DFT results

crystal & functional & remark & result \\
\hline
trigonal SrMg$_2$Bi$_2$(0001)/orthorhombic CaBr$_2$(110) interface & r2SCAN+rVV10 with HSE06 band edges & - & VBO (SrMg$_2$Bi$_2$ − CaBr$_2$) 4.75 eV; CBO (SrMg$_2$Bi$_2$ − CaBr$_2$) -0.574 eV \\
tetragonal Si$_3$Ge(210) [diamond structure (310)]/rhombohedral KNdS$_2$(10$\bar{1}$4) interface & r2SCAN+rVV10 with HSE06 band edges & 4f levels left out & VBO (Si$_3$Ge − KNdS$_2$) 1.65 eV; CBO (Si$_3$Ge − KNdS$_2$) -0.602 eV \\
Pnma YCrO3(100) on Pnma YFeO3(100) & r2SCAN+rVV10 with HSE06 band edges & - & VBO (YCrO$_3$ − YFeO$_3$) 0.333 eV; CBO (YCrO$_3$ − YFeO$_3$) 1.14 eV \\
orthorhombic antiperovskite Sr$_3$SiO(100)/cubic YN(100) interface & r2SCAN+rVV10 with HSE06 band edges & - & VBO (Sr$_3$SiO − YN) 1.32 eV; CBO (Sr$_3$SiO − YN) 0.935 eV \\
monoclinic Bi$_2$O$_3$(010)/orthorhombic Ca$_2$SnO$_4$(010) interface & r2SCAN+rVV10 with HSE06 band edges & - & VBO (Bi$_2$O$_3$ − Ca$_2$SnO$_4$) 0.709 eV; CBO (Bi$_2$O$_3$ − Ca$_2$SnO$_4$) -0.706 eV \\
trigonal SnS$_2$(0001)/hexagonal MoTe$_2$(0001) interface & r2SCAN+rVV10 with HSE06 band edges & - & VBO (SnS$_2$ − MoTe$_2$) -1.78 eV; CBO (SnS$_2$ − MoTe$_2$) -0.704 eV \\
tetragonal Ba$_2$ZnN$_2$(101)/monoclinic CaTiSiO$_5$(100) interface & r2SCAN+rVV10 with HSE06 band edges & - & VBO (Ba$_2$ZnN$_2$ − CaTiSiO$_5$) 3.73 eV; CBO (Ba$_2$ZnN$_2$ − CaTiSiO$_5$) 0.175 eV \\
monoclinic YTaO$_4$(001)/orthorhombic AlGaN$_2$(100) [wurtzite (11-20)] interface & r2SCAN+rVV10 with HSE06 band edges & - & VBO (YTaO$_4$ − AlGaN$_2$) -1.28 eV; CBO (YTaO$_4$ − AlGaN$_2$) -0.0348 eV \\
P-3m1 SnSe2(0001) on Cmcm KCuO2(010) & r2SCAN+rVV10 with HSE06 band edges & - & VBO (SnSe$_2$ − KCuO$_2$) 0.277 eV; CBO (SnSe$_2$ − KCuO$_2$) -1.40 eV \\
defect chalcopyrite ZnIn$_2$Te$_4$(100)/tetragonal SrS$_2$(001) interface & r2SCAN+rVV10 with HSE06 band edges & - & VBO (ZnIn$_2$Te$_4$ − SrS$_2$) -0.0728 eV; CBO (ZnIn$_2$Te$_4$ − SrS$_2$) -1.00 eV \\
cubic Mg$_2$Sn(111)/cubic BaZrO$_3$(110) interface & r2SCAN+rVV10 with HSE06 band edges & - & VBO (Mg$_2$Sn − BaZrO$_3$) 4.34 eV; CBO (Mg$_2$Sn − BaZrO$_3$) -0.298 eV \\
zinc-blende ZnTe(110)/orthorhombic Ca$_2$Si(100) interface, fit 2 & r2SCAN+rVV10 with HSE06 band edges & - & VBO (ZnTe − Ca$_2$Si) -0.590 eV; CBO (ZnTe − Ca$_2$Si) 0.767 eV \\
tetragonal AgGaS$_2$(101)/cubic Ge(110) interface & r2SCAN+rVV10 with HSE06 band edges & - & VBO (AgGaS$_2$ − Ge) -1.58 eV; CBO (AgGaS$_2$ − Ge) 0.0193 eV \\
defect chalcopyrite ZnAl$_2$Se$_4$(100)/orthorhombic KNbO$_3$(100) interface & r2SCAN+rVV10 with HSE06 band edges & - & VBO (ZnAl$_2$Se$_4$ − KNbO$_3$) -1.53 eV; CBO (ZnAl$_2$Se$_4$ − KNbO$_3$) -1.59 eV \\
tetragonal TeO$_2$(100)/rhombohedral Ga$_2$O$_3$(10$\bar{1}$1) interface, fit 3 & r2SCAN+rVV10 with HSE06 band edges & - & VBO (TeO$_2$ − Ga$_2$O$_3$) 1.74 eV; CBO (TeO$_2$ − Ga$_2$O$_3$) 1.23 eV \\
rhombohedral Ge$_4$As$_2$Te$_7$(0001)/cubic Rb$_2$O(111) interface & r2SCAN+rVV10 with HSE06 band edges & - & VBO (Ge$_4$As$_2$Te$_7$ − Rb$_2$O) 0.299 eV \\
Fm-3m Cs2TeCl6(111) on P63mc CdSe(10-10) & r2SCAN+rVV10 with HSE06 band edges & - & VBO (Cs$_2$TeCl$_6$ − CdSe) -1.05 eV; CBO (Cs$_2$TeCl$_6$ − CdSe) 0.683 eV \\
C2/m CuNbO3(110) on F-43m CdTe(100) & r2SCAN+rVV10 with HSE06 band edges & - & VBO (CuNbO$_3$ − CdTe) -1.38 eV; CBO (CuNbO$_3$ − CdTe) -0.433 eV \\
cubic TiPtGe(110)/cubic BAs(110) interface & r2SCAN+rVV10 with HSE06 band edges & - & VBO (TiPtGe − BAs) -0.129 eV; CBO (TiPtGe − BAs) -0.379 eV \\
A-type Nd$_2$O$_3$(0001)/cubic Ag$_2$O(100) interface & r2SCAN+rVV10 with HSE06 band edges & 4f levels left out & VBO (Nd$_2$O$_3$ − Ag$_2$O) -0.231 eV; CBO (Nd$_2$O$_3$ − Ag$_2$O) 4.01 eV \\
orthorhombic Ta$_3$N$_5$(001)/cubic BaO(100) interface & r2SCAN+rVV10 with HSE06 band edges & - & VBO (Ta$_3$N$_5$ − BaO) 1.05 eV; CBO (Ta$_3$N$_5$ − BaO) 0.0580 eV \\
cubic BAs(110)/SiO$_2$(001) [I$\bar{4}$2d] interface & r2SCAN+rVV10 with HSE06 band edges & - & VBO (BAs − SiO$_2$) 4.52 eV; CBO (BAs − SiO$_2$) -1.56 eV \\
P63/mmc MoTe2(0001) on Fm-3m CaTe(100) & r2SCAN+rVV10 with HSE06 band edges & - & VBO (MoTe$_2$ − CaTe) -0.423 eV; CBO (MoTe$_2$ − CaTe) -1.24 eV \\
tetragonal TeO$_2$(100)/hexagonal MoSe$_2$(0001) interface, fit 2 & r2SCAN+rVV10 with HSE06 band edges & - & VBO (TeO$_2$ − MoSe$_2$) -0.983 eV; CBO (TeO$_2$ − MoSe$_2$) 1.74 eV \\